{"formula": "CoSi2 (cobalt disilicide)", "sg": "Fm-3m", "case": "vacancy-assisted Rh migration, occupying the Co lattice site, associated with a missing Co atom", "xc": "optB86b-vdW on r2SCAN geometries", "remark": "not checked against measurements; an upper bound; activation energies built on it missed their lab check", "migration barrier (in all three dimensions) [eV]": 2.28, "top of the highest hop in which the guest moves (above the lowest guest-vacancy pair) [eV]": 1.53}
{"formula": "Ni2Al3", "sg": "P-3m1", "case": "vacancy-assisted Cd migration, starting from an Cd_Ni–V_Ni pair, whose minimum-energy arrangement puts Cd on the Al sublattice", "xc": "PBEsol on r2SCAN geometries", "remark": "not checked against measurements; an upper bound; activation energies built on it missed their lab check", "migration barrier (within the (001) plane) [eV]": 2.48, "upper bound on the migration barrier (in all three dimensions) [eV]": 2.75, "top of the highest hop in which the guest moves (above the lowest guest-vacancy pair) [eV]": 2.05}
{"formula": "W", "sg": "Pm-3n", "case": "Ir migration by the interstitial mechanism", "xc": "DFT (r2SCAN)", "remark": "not checked against measurements; activation energies built on it missed their lab check", "migration barrier (in all three dimensions) [eV]": 0.51}
{"formula": "ScAl", "sg": "Pm-3m", "case": "vacancy-assisted Re migration, occupying the Al lattice site, associated with a missing Al atom", "xc": "RPBE on r2SCAN geometries", "remark": "not checked against measurements; activation energies built on it missed their lab check", "migration barrier (in all three dimensions) [eV]": 2.71, "top of the highest hop in which the guest moves (above the lowest guest-vacancy pair) [eV]": 2.66}